With r2SCAN+rVV10, we obtain for B-doped wurtzite Al0.75Sc0.25N with B on 12.5% of cation sites (zero stress, single Al30Sc12B6N48 SQS, monodomain state) a clamped-ion term e33^(0) of -0.49 C/m², an internal-strain term of e33 of 3.26 C/m² and a clamped-ion elastic stiffness C33 of 420 GPa. With r2SCAN+rVV10, we obtain for La,Ta-codoped polar orthorhombic ZrO2 (Pca2₁) with 6.25% La and 6.25% Ta on the cation sites (Zr28La2Ta2O64 SQS (one configuration), (001) film, in-plane strain 0% biaxial, single domain, long axis labelled 1, polarization axis labelled 3 with its sense taken from the fluorite parent) a clamped-ion term e33^(0) of 0.65 C/m², an internal-strain term of e33 of -2.54 C/m² and a clamped-ion elastic stiffness C33 of 418 GPa. With r2SCAN+rVV10, we obtain for vacancy-compensated Sc-doped Pca2₁ Hf0.5Zr0.5O2, Sc on 6.25% of cation sites and vacancies on 1.56% of O sites (Hf15Zr15Sc2O63 SQS (one configuration), (001) film, in-plane strain -2% biaxial, single domain, long axis labelled 1, polarization axis labelled 3 with its sense taken from the fluorite parent) (remark: functionals disagree widely) a clamped-ion term e33^(0) of 0.65 C/m² and an internal-strain term of e33 of -1.35 C/m². With r2SCAN+rVV10, we obtain for polar orthorhombic (space group No. 29) Hf0.5Zr0.5O2 with Si on 3.12% of cation sites and uncompensated V_O on 1.56% of the O sublattice (cell and ions relaxed to zero stress, single Zr16Hf15SiO63 SQS cell, single-domain state, 1 along the long axis, 3 along P measured from the fluorite phase) a clamped-ion term e33^(0) of 0.63 C/m², an internal-strain term of e33 of -1.88 C/m² and a clamped-ion elastic stiffness C33 of 429 GPa. With r2SCAN+rVV10, we obtain for B-doped wurtzite Al0.67Sc0.33N with B on 4.17% of cation sites (zero stress, single Al30Sc16B2N48 SQS, monodomain state) a clamped-ion term e33^(0) of -0.47 C/m², an internal-strain term of e33 of 3.31 C/m² and a clamped-ion elastic stiffness C33 of 375 GPa. Calculations on wurtzite Ga0.75Sc0.25N with La on 12.5% of the cation sites (stress-free, one quasi-random Ga30Sc12La6N48 cell, single domain) with r2SCAN+rVV10 yield a clamped-ion term e33^(0) of -0.90 C/m², an internal-strain term of e33 of 2.81 C/m² and a clamped-ion elastic stiffness C33 of 329 GPa. Calculations on polar orthorhombic (space group No. 29) HfO2 co-substituted with Al (12.5% of cation sites) and Ti (6.25% of cation sites) plus compensating O-site vacancies (3.12% of O sites) (cell and ions relaxed to zero stress, single Hf26Al4Ti2O62 SQS cell, single-domain state, 1 along the long axis, 3 along P measured from the fluorite phase) with r2SCAN+rVV10 (remark: the polar phase is strongly distorted) yield a clamped-ion term e33^(0) of 0.45 C/m², an internal-strain term of e33 of -2.72 C/m² and a clamped-ion elastic stiffness C33 of 456 GPa. With r2SCAN+rVV10, we obtain for hexagonal wurtzite GaN with a cation-site Be fraction of 2.08% and an anion-site O fraction of 2.08% (zero stress, single Ga47BeN47O SQS, monodomain state) a clamped-ion term e33^(0) of -0.86 C/m², an internal-strain term of e33 of 1.68 C/m² and a clamped-ion elastic stiffness C33 of 466 GPa. With r2SCAN+rVV10, we obtain for polar orthorhombic (Pca21) HfO2 with Sc on 12.5% of the cation sites and Nb on 12.5% of the cation sites (stress-free, one quasi-random Hf24Sc4Nb4O64 cell, single domain, axis 1 the long one and 3 along the polarization as counted from fluorite) a clamped-ion term e33^(0) of 0.64 C/m², an internal-strain term of e33 of -2.06 C/m² and a clamped-ion elastic stiffness C33 of 448 GPa. Calculations on Y-doped wurtzite Al0.75Sc0.25N with Y on 8.33% of cation sites ((0001) layer biaxially strained by -2%, one quasi-random Al32Sc12Y4N48 structure, one polar domain) with r2SCAN+rVV10 yield a clamped-ion term e33^(0) of -0.63 C/m², an internal-strain term of e33 of 2.49 C/m² and a clamped-ion elastic stiffness C33 of 391 GPa. With r2SCAN+rVV10, we obtain for polar orthorhombic (Pca21) ZrO2 with Mg on 3.12% of the cation sites and compensating vacancies on 1.56% of the O sites (stress-free, one quasi-random Zr31MgO63 cell, single domain, axis 1 the long one and 3 along the polarization as counted from fluorite) a clamped-ion term e33^(0) of 0.62 C/m², an internal-strain term of e33 of -2.09 C/m² and a clamped-ion elastic stiffness C33 of 418 GPa. With r2SCAN+rVV10, we obtain for (Zn, Si)-codoped w-AlN with Zn on 16.7% and Si on 16.7% of cation sites ((0001) layer biaxially strained by +1%, one quasi-random Al32Zn8Si8N48 structure, one polar domain) a clamped-ion term e33^(0) of -0.51 C/m², an internal-strain term of e33 of 1.87 C/m² and a clamped-ion elastic stiffness C33 of 473 GPa. Calculations on wurtzite Al0.67Sc0.33N with Ca on 4.17% of the cation sites and Ti on 4.17% of the cation sites (stress-free, one quasi-random Al28Sc16Ti2Ca2N48 cell, single domain) with r2SCAN+rVV10 yield a clamped-ion term e33^(0) of -0.52 C/m², an internal-strain term of e33 of 3.11 C/m² and a clamped-ion elastic stiffness C33 of 348 GPa. Calculations on scandium-doped wurtzite AlN (50% of cation sites) with dopants filling consecutive basal planes in turn (unstrained single-domain Al24Sc24N48 supercell) with r2SCAN+rVV10 yield a clamped-ion term e33^(0) of -0.60 C/m², an internal-strain term of e33 of 2.34 C/m² and a clamped-ion elastic stiffness C33 of 332 GPa. With r2SCAN+rVV10, we obtain for (Zn, Hf)-codoped w-GaN with Zn on 12.5% and Hf on 12.5% of cation sites (zero stress, single Ga36Zn6Hf6N48 SQS, monodomain state) a clamped-ion term e33^(0) of -0.89 C/m², an internal-strain term of e33 of 2.36 C/m² and a clamped-ion elastic stiffness C33 of 416 GPa. Calculations on vacancy-compensated Al-doped Pca2₁ HfO2, Al on 12.5% of cation sites and vacancies on 3.12% of O sites (cell and ions relaxed to zero stress, single Hf28Al4O62 SQS cell, single-domain state, 1 along the long axis, 3 along P measured from the fluorite phase) with r2SCAN+rVV10 (remark: a more distorted form of the stress-free polar phase is lower) yield a clamped-ion term e33^(0) of 0.48 C/m², an internal-strain term of e33 of -2.92 C/m² and a clamped-ion elastic stiffness C33 of 450 GPa.